Calculated properties

HSE06 gives AcInN2 [Pnma] a computed band gap of 1.47 eV.

HSE06 predicts that F2 I3 In1 Rb2 [P4/mmm] has a computed band gap of 2.77 eV.

HSE06 gives Al3 Cu2 Pd1 Rh1 Zn1 [P4/nmm] a computed band gap of 0.00 eV.

HSE06 gives Al1 Cu1 Hg1 Se3 [C2221] a computed band gap of 1.23 eV.